Task: estimate the rev-vdW-DF2 result for solid Er(C9H15O2)3(bipy) (C9H15O2 has SMILES CC(C)C(=O)C=C([O-])C(C)C) (molecular crystal, space group P-1, 4 formula units per primitive cell).
Answer: Er-O bond length (avg.) 2.296 Å, Er-N bond length (avg.) 2.545 Å, shortest intermolecular d(O···H) 2.33 Å, shortest intermolecular d(C···H) 2.63 Å, closest intermolecular H···H contact 2.15 Å and shortest intermolecular d(Er···C) 4.20 Å